{"formula": "V2Se3SN6Cl4", "sg": "P1, triclinic", "xc": "r2SCAN+D3(BJ)", "Se–neighbour distance averaged over the 2 closest atoms [Å]": 1.758}
{"formula": "Al3Pt2Ni2Si5", "sg": "Fmm2, orthorhombic", "xc": "N12-SX", "remark": "doubtful", "D(E) averaged from about 0.4 eV below to about 0.4 eV above E_F [states/eV per atom]": 0.204}
{"formula": "Sn4Rh5Ir3", "sg": "Pm, monoclinic", "xc": "vdW-DF3-opt2", "D(E) averaged from about 0.4 eV below to about 0.4 eV above E_F [states/eV per atom]": 0.683}
{"formula": "(101) Ti5Sb3 surface", "sg": "I4/mcm, tetragonal", "case": "t_film = 12.0 Å", "xc": "r²SCAN", "mean nearest-neighbour (NN) spacing [Å]": 2.748, "slab thickness between the outermost nuclei [Å]": 10.61, "separation of the closest pair of atoms [Å]": 2.680}
{"formula": "(001) Ag2Pd5 surface", "sg": "C2/c, monoclinic", "case": "t_film = 7.1 Å", "xc": "HSE", "remark": "doubtful: it includes the strain energy of another functional's geometry", "surface energy γ [J m⁻²]": 1.40}
{"formula": "MnCa2Br6", "case": "S(Br) defect (next to 2 Ca and 1 Mn) in a sheet, 1/18 substitution", "xc": "HSE", "electron affinity [eV]": 5.79}
{"formula": "NaGaAs", "sg": "C2/m", "case": "(001) surface, 14.2 Å film", "xc": "r²SCAN", "valence band maximum below the vacuum level [eV]": 3.01}
{"formula": "Ti3WRu2", "case": "(110) film, about 9 Å thick", "xc": "vdW-DF-cx", "D(E) averaged from about 0.2 eV below to about 0.2 eV above E_F [states/eV per atom]": 1.021}
{"formula": "V3Mo", "sg": "Cmcm", "case": "(010) surface, 16.8 Å film", "xc": "r2SCAN+SOC", "surface energy γ [J m⁻²]": 2.76}
{"formula": "(100) HgCuAgSiS4 surface", "sg": "I-4, tetragonal", "case": "t_film = 5.5 Å", "xc": "r2SCAN+D3(BJ)-ATM", "surface energy γ [J m⁻²]": 0.68}
{"formula": "(10-11) Pd2ScMg2 surface", "sg": "P-3m1, trigonal", "case": "t_film = 12.7 Å", "xc": "TM", "D(E) averaged from about 0.2 eV below to about 0.2 eV above E_F [states/eV per atom]": 0.583}
{"formula": "Nb2Si", "sg": "I4/mcm, tetragonal", "xc": "DFT-LDA", "D(E) averaged from about 0.2 eV below to about 0.2 eV above E_F [states/eV per atom]": 0.702}